At the DFT (PBEsol) level, InSe2Y (R3m) (remark: doubtful: the gap is so narrow that the bands may be inverted) shows a direction-averaged hole mass mh (harmonic mean) of 0.211 m_0.
According to HSE06 hybrid DFT, the (110) face of Ge3Sn (Pmm2) (10.6 Å film, hydrogen-capped) has a CBM depth below vacuum of 3.42 eV.
At the r2SCAN meta-GGA level, an Al_Zn center in Cu6O8Zn (Fm-3m) (1 in 4) shows a DOS near EF (about ±0.4 eV) of 0.443 states/eV per atom.
According to r2SCAN meta-GGA, an In_Cu center in chalcopyrite copper gallium telluride (1 in 8) (remark: doubtful) has a substitutional energy of 1.62 eV.
At the r2SCAN meta-GGA level, AgPdSi2Zn (C2) shows a DOS near EF (about ±0.4 eV) of 0.261 states/eV per atom, a GH of 39.55 GPa, an isotropic Young's modulus in the Voigt–Reuss–Hill (VRH) scheme of 105.8 GPa, an isotropic Poisson ratio (VRH) of 0.338, a polycrystalline longitudinal sound velocity of 4.934 km s⁻¹ and a transverse sound velocity vt of the polycrystalline aggregate of 2.444 km s⁻¹.
At the BEEF-vdW level, Co2V2O7 (C2/m) shows a largest atomic spin magnetic moment of 2.588 Bohr magnetons.
At the DFT (PBEsol) level, HfSn6V6 (P6/mmm) shows an elastic stiffness c33 of 285.6 GPa, an elastic stiffness c44 of 81.62 GPa, an isotropic Poisson ratio (VRH) of 0.234, a polycrystalline longitudinal sound velocity of 5.465 km s⁻¹, a transverse sound velocity vt of the polycrystalline aggregate of 3.220 km s⁻¹ and a Debye temperature (elastic) of 408.9 K.
At the r2SCAN meta-GGA level, the (010) face of Al2As3In (Cc) (6.2 Å film) shows an ionization energy of 5.44 eV.
According to PET-OMat-S (machine-learned potential), a V_Zr[0] center (8-fold site) in SbZr2 (I4/mmm) (30-atom cell, Zr-rich) has a formation enthalpy of 0.94 eV.
According to r²SCAN+rVV10, the (11-20) face of Al4CuNi2 (R3m) (5.5 Å film) (remark: doubtful: the k-mesh, or the interpolation on it, may be too coarse) has a DOS near EF (about ±0.2 eV) of 0.563 states/eV per atom.
At the PBEsol+DMFT level, the (101) face of FeRhTa4 (P4/mcc) (3.9 Å film) shows a largest long-lived d-shell local moment in the paramagnetic state of 0.188 Bohr magnetons, a largest unscreened (instantaneous) d-shell local moment of 1.756 Bohr magnetons and a mass enhancement factor of 1.065.
According to DFT (PBEsol), the (100) face of AlIn2Zr (I4/mmm) (4.1 Å film) (remark: doubtful) has a DOS near EF (about ±0.2 eV) of 0.792 states/eV per atom.